amorphous SiO2 with 4.1 OH per nm², MoO2Cl2 adsorbed on a full inhibitor layer of benzotriazole (bound by benzotriazole + OH* → C6H4N3* + H2O; 2.1 per nm²), less one molecule per cell,, 1.45 nm² cell; ωB97M-V//r2SCAN+rVV10 (remark: not checked against measurements; a better pose may have been missed; one patch of a glass that a learned potential made; the reference layer relaxed to a lower form; the slab has a lower form); molecular adsorption energy, E(surface + molecule) − E(surface) − E(molecule): -0.93 eV